DFT results

Q: What does r2SCAN+U+rVV10 give for Br4 Cs1 K1 Mn1 (#11)?
A: The enthalpy of formation is -1.70 eV atom⁻¹.

Task: estimate the r2SCAN meta-GGA result for Hf2Co (Pnma).
Answer: enthalpy of formation -0.22 eV atom⁻¹